At the r2SCAN+rVV10 level, orthorhombic Ta<sub>2</sub>MnSe<sub>5</sub> in Cmcm shows a DOS at E<sub>F</sub> of 0.26 per eV per atom.
At the DFT-r2SCAN level, FeNi7Rh2 in P-1 shows a DOS at E<sub>F</sub> of 0.88 per eV per atom.
According to r2SCAN+U, BaTi2Nb2O6 in P4/mmm has a DOS at E<sub>F</sub> of 0.16 per eV per atom.
According to DFT-r2SCAN, triclinic PtPd<sub>5</sub>Zr<sub>6</sub> in P-1 has a DOS at E<sub>F</sub> of 0.75 per eV per atom.
According to DFT-r2SCAN, tetragonal SnZn<sub>4</sub>Au<sub>5</sub> in P4/mmm has a DOS at E<sub>F</sub> of 0.26 per eV per atom.
According to DFT-r2SCAN, rhombohedral ZnCuIrLa in R3m has a DOS at E<sub>F</sub> of 0.53 per eV per atom.
At the DFT-r2SCAN level, tetragonal Au<sub>3</sub>RhLa<sub>2</sub>Ge<sub>4</sub> in P-4m2 shows a DOS at E<sub>F</sub> of 0.54 per eV per atom.
At the DFT-r2SCAN level, hexagonal Fe<sub>3</sub>Mo<sub>2</sub>Si in P6<sub>3</sub>/mmc shows a DOS at E<sub>F</sub> of 0.50 per eV per atom.
At the DFT-r2SCAN level, orthorhombic Sn<sub>4</sub>Mg<sub>3</sub>Ca<sub>2</sub> in Cmce shows a DOS at E<sub>F</sub> of 0.57 per eV per atom.
At the DFT-r2SCAN level, tetragonal CuPtNi in I4mm shows a DOS at E<sub>F</sub> of 0.93 per eV per atom.
At the DFT-r2SCAN level, triclinic Ag<sub>3</sub>As<sub>2</sub>O<sub>8</sub> in P-1 shows a DOS at E<sub>F</sub> of 0.16 per eV per atom.
At the DFT-r2SCAN level, Pd6Zn2B in Fm-3m shows a DOS at E<sub>F</sub> of 0.26 per eV per atom.
At the r2SCAN+rVV10 level, Rb6I2BrCl2 in C2/m shows a DOS at E<sub>F</sub> of 0.052 per eV per atom.
At the DFT-r2SCAN level, tetragonal NbZr<sub>2</sub>Ge in P4/mmm shows a DOS at E<sub>F</sub> of 0.83 per eV per atom.
According to DFT-r2SCAN, tetragonal PtRh<sub>3</sub>Ca<sub>2</sub>Si<sub>4</sub> in P-4m2 has a DOS at E<sub>F</sub> of 0.56 per eV per atom.
At the DFT-r2SCAN level, tetragonal Ga<sub>2</sub>Zn<sub>2</sub>La in I4/mmm shows a DOS at E<sub>F</sub> of 0.32 per eV per atom.
According to DFT-r2SCAN, Sr2Pt4Ge3Si in P-4m2 has a DOS at E<sub>F</sub> of 0.41 per eV per atom.
According to DFT-r2SCAN, MgZn4Ga4 in I4/mmm has a DOS at E<sub>F</sub> of 0.31 per eV per atom.
At the DFT-r2SCAN level, hexagonal Pt<sub>2</sub>Ge<sub>3</sub> in P6<sub>3</sub>/mmc shows a DOS at E<sub>F</sub> of 0.33 per eV per atom.
At the DFT-r2SCAN level, orthorhombic RhNiLa<sub>2</sub>Ge<sub>4</sub> in Amm2 shows a DOS at E<sub>F</sub> of 0.46 per eV per atom.
At the DFT-r2SCAN level, ScMg2ZrAg2Au2 in P-4m2 shows a DOS at E<sub>F</sub> of 0.60 per eV per atom.
At the r2SCAN+rVV10 level, monoclinic Rh<sub>3</sub>PdTe<sub>8</sub> in C2/m shows a DOS at E<sub>F</sub> of 0.43 per eV per atom.
At the DFT-r2SCAN level, monoclinic GaZn<sub>3</sub>Au<sub>7</sub> in C2/m shows a DOS at E<sub>F</sub> of 0.26 per eV per atom.
According to DFT-r2SCAN, hexagonal Mg<sub>2</sub>La in P6<sub>3</sub>/mmc has a DOS at E<sub>F</sub> of 0.96 per eV per atom.